First-principles data

Calculations on Ba6Sr4V6O25 [P3] with r²SCAN yield a magnetization M of 0.0 μB per atom.
Calculations on La4AgCu3O4Se4 [P-42m] with r²SCAN yield an elastic shear modulus of 32 GPa and a tensile modulus of 85 GPa.
Calculations on DyRuGeSi [P21/m] with r²SCAN (remark: 4f moments left out) yield a magnetization M of 0.0 μB per atom.
Calculations on K3Au [Cmcm] (compare: mixture) with PBEsol against the same mixture relaxed again yield a PBEsol energy relative to the mixture of competing phases of 13 meV per atom.
Calculations on TiVO4 [C2/m] with r²SCAN+U yield an elastic shear modulus of 63 GPa and a tensile modulus of 169 GPa.
With r²SCAN+rVV10, we obtain for CsCl-type LuPd [Pm-3m] a formation energy from the elements of -0.9 eV per atom.
With r²SCAN, we obtain for CuThNS [R-3m] a cell volume per atom of 17 Å³/atom.
With r²SCAN+U+rVV10, we obtain for a (001) slab of VO(HCO2)2 [P4212] an ionization energy of 6.6 eV.
With r²SCAN, we obtain for HoCoSi [Pnma] (remark: 4f moments left out) a magnetization M of 0.0 μB per atom.
With r²SCAN, we obtain for Ga3Mo2S7 [P-6] a mass density of 3.97 g cm⁻³, a formation energy ΔEcp relative to the most competing phases of 8 meV per atom and an atomization energy per atom of 4.24 eV per atom.
With r²SCAN, we obtain for Zr4Tl2C3 [R-3m] a formation energy from the elements of -0.7 eV per atom.
With r²SCAN+rVV10, we obtain for InPS4 [I-4] a mass density of 3.15 g cm⁻³, a formation energy ΔEcp relative to the most competing phases of 1 meV per atom and an atomization energy per atom of 3.56 eV per atom. In experiments on it, the density is 3.177 g/cm³ (tetragonal, calculated from X-ray cell).